{"compound": "alpha-quartz SiO2", "space_group": "P3221", "system": "N on O's site next to interstitial H, charge -1, spin 1/2, about C1 symmetry, nucleus: O with 2 Si at 1.59 to 1.66 Å, 2.58 Å from the atom with the most spin", "method": "r2SCAN on HSE06 geometries", "remark": "this charge is never the stable one", "nuclear quadrupole coupling constant of ¹⁷O [MHz]": -5.37, "net spin within the atom's Voronoi cell [electrons]": 0.054}
{"compound": "monoclinic hafnium dioxide", "space_group": "P2_1/c", "system": "Ti at an interstitial site (Ti_{i}), charge -1, spin 1/2, about C1 symmetry, nucleus: O with 4 Hf at 2.12 to 2.24 Å, 4.53 Å from the atom with the most spin", "method": "r2SCAN on HSE06 geometries", "remark": "the sign means little, as η is near 1", "nuclear quadrupole coupling constant of ¹⁷O [MHz]": -0.54}
{"compound": "α-Al2O3", "space_group": "R-3c", "system": "interstitial O next to interstitial O, charge +2, spin 1, about C1 symmetry, nucleus: O with 1 O at 1.38 Å and 2 Al at 1.84 to 1.85 Å, part of the defect, 2.07 Å from the atom with the most spin", "method": "r2SCAN on HSE06 geometries", "nuclear quadrupole coupling constant of ¹⁷O [MHz]": -15.9, "net spin within the atom's Voronoi cell [electrons]": 0.231}